MgTiS<sub>2</sub>Cl<sub>2</sub> (P-3m1, no. 164) | rev-vdW-DF2 | magnetization M 0.00 μB/atom
ScBe<sub>4</sub>C<sub>2</sub>N (R3m, no. 160) | r²SCAN | magnetization M 0.00 μB/atom
Mg<sub>3</sub>ScN<sub>3</sub> (I4<sub>1</sub>32, no. 214) | r²SCAN | magnetization M 0.00 μB/atom
AgNiPd<sub>3</sub>Se<sub>4</sub> (P2<sub>1</sub>, no. 4) | r²SCAN | magnetization M 0.00 μB/atom
NiIr2O5 (Cm) | r2SCAN+U | magnetization M 0.04 μB/atom
TaPd<sub>2</sub>Ge<sub>3</sub> (P2<sub>1</sub>2<sub>1</sub>2<sub>1</sub>, no. 19) | r²SCAN | magnetization M 0.00 μB/atom
Zn<sub>11</sub>P<sub>6</sub>S<sub>2</sub> (I-43m, no. 217) | r2SCAN+rVV10 | magnetization M 0.00 μB/atom
MgBeSe<sub>2</sub> (Pna2<sub>1</sub>, no. 33) | r2SCAN+rVV10 | magnetization M 0.00 μB/atom
LiBa<sub>4</sub>YIr<sub>2</sub>O<sub>12</sub> (R-3m, no. 166) | r²SCAN | magnetization M 0.00 μB/atom
CoCrN<sub>2</sub> (P-4m2, no. 115) | GGA-PBEsol | magnetization M 0.23 μB/atom
Ti<sub>3</sub>Ni<sub>4</sub>As<sub>4</sub> (Pm, no. 6) | r2SCAN+rVV10 | magnetization M 0.00 μB/atom
BaZrWN<sub>4</sub> (P1, no. 1) | r²SCAN | magnetization M 0.00 μB/atom
Ba<sub>3</sub>Mn<sub>2</sub>O<sub>8</sub> (R-3m, no. 166) | r2SCAN+U | magnetization M 0.00 μB/atom
CoPd<sub>5</sub>Si<sub>3</sub> (Amm2, no. 38) | r²SCAN (remark: the magnetic order is undecided) | magnetization M 0.00 μB/atom
GaTiTaO<sub>6</sub> (P-42<sub>1</sub>m, no. 113) | r2SCANh | magnetization M 0.00 μB/atom
IrMo<sub>3</sub>Te<sub>5</sub> (P-1, no. 2) | r²SCAN | magnetization M 0.00 μB/atom